O dangling bond (backed by one Si) near the interface of SiO2 on Si(001) under 1.5% biaxial compression, a-SiO2, 5.4 Å from interface 1, EF at Si VBM, chemical potential from the H2 molecule | HSE (remark: one site in one model; a nearby site is lower; a lower state of another sort isn't counted; not checked against measurements) | formation energy from the H-passivated site (charge -1): 2.96 eV
SiO2 on Si0.5Ge0.5(001) strained to Si, Si dangling bond (backed by two Si and one Ge, a model of the Pb1 centre) near the interface, 1.0 Å into the Si0.5Ge0.5 from interface 1, Fermi level at the VBM of Si0.5Ge0.5, against H2 molecules | HSE (remark: one site in one model; not checked against measurements) | formation energy from the H-passivated site (charge +1): 1.41 eV | formation energy from the H-passivated site (charge 0): 1.06 eV | formation energy from the H-passivated site (charge -1): 1.56 eV
Si dangling bond (backed by three Si) near the interface of HfO2/SiO2 on Si(001) (model 2), 0.6 Å into the Si from interface 4, the lower (001) face of Si against SiO2, Fermi level at the VBM of Si, against H2 molecules | r²SCAN (remark: one site in one model; not checked against measurements) | formation energy from the H-passivated site (charge +1): 1.36 eV | formation energy from the H-passivated site (charge 0): 1.11 eV | formation energy from the H-passivated site (charge -1): 1.68 eV
germanium dangling bond back-bonded to three germanium atoms near the interface of GeO2 with Ge(001), interface 1, 0.8 Å on the Ge side, Fermi level at the Ge valence-band top, referenced to H2 molecules | HISS (remark: one site in one model; not checked against measurements) | formation energy from the H-passivated site (charge +1): 1.19 eV | formation energy from the H-passivated site (charge 0): 0.89 eV | formation energy from the H-passivated site (charge -1): 1.20 eV
an As dangling bond (backed by one Al, one Ga and one In) near the interface of Al2O3 on As-terminated In0.5Ga0.5As(001), 0.8 Å into the In0.5Ga0.5As from interface 2, the lower As-terminated (001) face of In0.5Ga0.5As against Al2O3, Fermi level at the VBM of In0.5Ga0.5As, against H2 molecules | r²SCAN (remark: one site in one model; the defect moves or rebonds away from this site; not checked against measurements) | formation energy from the H-passivated site (charge +1): 0.08 eV
a C dangling bond (backed by three Si) near the interface of SiO2 on the polar faces of 4H-SiC, 1.0 Å into the 4H-SiC from interface 2, the C face, (000-1), of 4H-SiC against SiO2, Fermi level at the VBM of 4H-SiC, against H2 molecules | HISS (remark: one site in one model; not checked against measurements) | formation energy from the H-passivated site (charge +1): 2.37 eV | formation energy from the H-passivated site (charge 0): 2.21 eV | formation energy from the H-passivated site (charge -1): 4.40 eV
near-interface N dangling bond back-bonded to three Ga atoms in HfO2/GaN(0001), N-polar GaN(000-1) in contact with HfO2, site in GaN 1.3 Å from interface 2, electron chemical potential at the GaN VBM, H2 molecules as reservoir | HISS (remark: one site in one model; not checked against measurements) | formation energy from the H-passivated site (charge 0): 2.46 eV | formation energy from the H-passivated site (charge -1): 4.38 eV
a Si dangling bond (backed by two N and one O) near the interface of Si4O5N2 on Si(001), 4.1 Å into the amorphous Si4O5N2 from interface 1, Fermi level at the VBM of Si, against H2 molecules | r²SCAN (remark: one site in one model; not checked against measurements) | formation energy from the H-passivated site (charge +1): 1.09 eV | formation energy from the H-passivated site (charge 0): 0.63 eV | formation energy from the H-passivated site (charge -1): 1.69 eV